crystal & symmetry & system & functional & result \\
\hline
Li2MgGeTe4 & I-4 & - & PBEsol & mean atomic volume 30.7 Å³/atom \\
CaK2Se2 & P-3m1 & -0.8% biaxial strain in the (10-10) plane & MS0 & strain energy 0.561 meV per atom; avg. in-plane stress (+ = tension) -0.298 GPa \\
monoclinic Ca3MgIn16 intermetallic & #6 & - & PBEsol & density 6.315 g/cm3; average distance from each atom to its closest neighbor 3.032 angstrom; lattice parameter a 6.272 angstrom; b-axis lattice constant 6.064 angstrom; length of lattice vector c 13.70 angstrom; lattice angle β of the conventional cell 90.94 degrees \\
trigonal NbMoSe2Te2 & #156 & - & r²SCAN+rVV10 & mean atomic volume 23.7 Å³/atom \\
TaNb2MoS8 & P-6m2 & - & MS1 & density of states within about 0.4 eV of the Fermi energy 0.509 states/eV per atom \\
MgHf3N4 & Pm-3m & - & vdW-DF-cx & density of states within about 0.2 eV of the Fermi energy 0.155 states/eV per atom; shear modulus (VRH average) 182.4 GPa; E_VRH 440.8 GPa; C11 529.7 GPa; C12 113.2 GPa; C44 166.9 GPa \\
BaPd2Si2 & P4/nmm & - & MS-B86bl & mean atomic volume 20.9 Å³/atom \\
rhombohedral Cr2SrKRbO8 & #160 & - & HSE06 & CBM effective mass 2.61 m_e \\
orthorhombic calcium copper oxide CaCuO2 & #65 & -1.5% biaxial strain in the (010) plane & OFR2 & density of states within about 0.2 eV of the Fermi energy 0.271 states/eV per atom \\
monoclinic SnHgLi2S2Te2 & #5 & +1.8% shear strain between [010] and [001] & PBEsol & strain energy 0.510 meV per atom; shear component of the stress tensor 0.335 GPa \\
trigonal tantalum tin platinum sulfide TaSn2PtS8 & #156 & - & BEEF-vdW & density of states within about 0.4 eV of the Fermi energy 0.181 states/eV per atom \\
Lu2C2N4O & C2/c & -1.5% biaxial strain in the (001) plane, other dimensions held & PET-OMAD-S (machine-learned potential) & strain energy 3.762 meV per atom; avg. in-plane stress (+ = tension) -3.740 GPa \\
trigonal SrBa3Ge2O6 & #164 & -2% biaxial strain in the (10-10) plane & rSCAN & theoretical Eg^dir 2.609 eV \\
rhombohedral nickel selenide Ni2Se3 & #148 & - & HSE06 & density of states within about 0.2 eV of the Fermi energy 0.450 states/eV per atom \\
trigonal Ti3Ta2C2N3 & #156 & - & PBEsol & formation energy per atom -1.01 eV atom⁻¹ \\
orthorhombic Co6Hf3B3Si2Ge & #42 & -1.5% biaxial strain in the (001) plane & WC & density of states within about 0.4 eV of the Fermi energy 0.528 states/eV per atom \\